Calculations on the band of the antisymmetric deformation of CH3 bonded to O (6 modes per cell) at the reacting site after the step O-H* + Si(nPr)(OMe)3 → O-Si(OMe)3* + C3H8 on α-cristobalite SiO2(101) with 4.9 single silanols per nm² (1.6 nm² cell) with r²SCAN+rVV10 (remark: not checked against measurements; the product may have lower forms) yield an infrared intensity (per cell, field normal to the surface) of 14 km/mol.